DFT results

compound, space group, case, theory, distance between H and its nearest neighbor Al in the 0 charge state [Å], magnitude of the H displacement from its lattice site for defect charge 0 [Å], distance between H and its nearest neighbor Al in the -1 charge state [Å], magnitude of the H displacement from its lattice site for defect charge -1 [Å], distance between H and its nearest neighbor Al in the -2 charge state [Å], magnitude of the H displacement from its lattice site for defect charge -2 [Å]
cubic ordered Ga0.25Al0.75P, P-43m, "H-on-P substitution, ordered phase of the alloy", r²SCAN, 1.80, 1.29, 1.70, 1.29, 1.67, 1.65